Calculated properties

Crystal	Symmetry	Case	Theory	Result
Li₂Ti₃Pd₂AuIn₃ (100) surface	No. 44	-	DFT (r2SCAN)	surface energy σ 1.56 J/m^2
La₂MgGeO₆	No. 148	temperature: 300, mass of: O, mass: 4.0	Boltzmann equation in r2SCAN, with O's mass set to 4	Tr(κ_ph)/3 at room temperature from the phonon Boltzmann equation at the r2SCAN level, with one atomic species assigned a different mass 6.59 W m-1 K-1; lattice thermal conductivity along the most conductive direction at room temperature (BTE, r2SCAN, atomic mass of one element changed) 7.83 W m-1 K-1; lowest directional κ_L at room temperature (r2SCAN, phonon BTE, mass of one element altered) 5.96 W m-1 K-1; r2SCAN-BTE phonon thermal conductivity anisotropy factor (highest/lowest direction) at room temperature after changing the atomic mass of one element 1.31; κ_lat (avg., isotopically pure, 300 K, r2SCAN-BTE, mass of one element modified) 6.66 W m-1 K-1; average phonon linewidth-to-frequency ratio at room temperature from the r2SCAN Boltzmann transport equation with the mass of one element modified 2.24 %